Calculated properties

| crystal | symmetry | system | theory | remark | result |
|---|---|---|---|---|---|
| rutile VO2 | - | sheared by +2.4% between the [110] and [001] axes | DFT (r2SCAN) | - | density of electronic states g(E) within roughly 0.2 eV on either side of the Fermi level 0.460 states/eV per atom; degree of spin polarisation around E_F 100 %; maximum atom-resolved spin moment 1.120 μB; strain-induced change in total energy 2.294 meV per atom; stress in shear 3.115 GPa |
| MnCN2 | P6_3/mmc, #194 | lattice fixed to that of CoCN2 | DFT (LDA) | - | density of electronic states g(E) within roughly 0.2 eV on either side of the Fermi level 0.527 states/eV per atom; degree of spin polarisation around E_F -48.62 %; maximum atom-resolved spin moment 1.907 μB |
| Sr2Pt4AgSb3 | P-4m2, #115 | -3% uniaxial strain parallel to [001] | OFR2 | doubtful | density of electronic states g(E) within roughly 0.2 eV on either side of the Fermi level 0.368 states/eV per atom |
| Fe6GaGe | P4/mmm | +3% biaxial strain in the (001) plane, other dimensions held | DFT (PBEsol) | - | density of electronic states g(E) within roughly 0.2 eV on either side of the Fermi level 0.521 states/eV per atom; degree of spin polarisation around E_F -61.54 %; maximum atom-resolved spin moment 2.372 μB; spin-orbit-induced magnetic anisotropy energy (positive for an easy axis) -0.007 meV per atom; volumetric magnetocrystalline anisotropy K_mc (positive for easy axis, negative for easy plane) -0.089 MJ/m³; element-resolved orbital moment for the most magnetic element 0.061 μB |
| Y3SnN | Pm-3m, #221 | - | hybrid DFT (HSE06) | doubtful | density of electronic states g(E) within roughly 0.2 eV on either side of the Fermi level 0.413 states/eV per atom |
| Ti2Cr2N3 | I4/mmm, #139 | sheared by +2.25% between the [110] and [001] axes | DFT (r2SCAN) | - | density of electronic states g(E) within roughly 0.2 eV on either side of the Fermi level 0.585 states/eV per atom; strain-induced change in total energy 2.071 meV per atom; stress in shear 3.037 GPa |
| HfAuCuIn | F-43m, #216 | lattice fixed to that of HfPdCuIn | DFT (r2SCAN) | - | density of electronic states g(E) within roughly 0.2 eV on either side of the Fermi level 0.309 states/eV per atom; G_VRH 42.94 GPa; aggregate Young's modulus Y (VRH) 119.3 GPa; elastic constant C11 201.1 GPa; elastic constant C12 167.5 GPa; elastic constant C44 78.91 GPa |
| Ga3BN2Sb2 | Pm | - | DFT (r2SCAN) | - | density of electronic states g(E) within roughly 0.2 eV on either side of the Fermi level 0.204 states/eV per atom |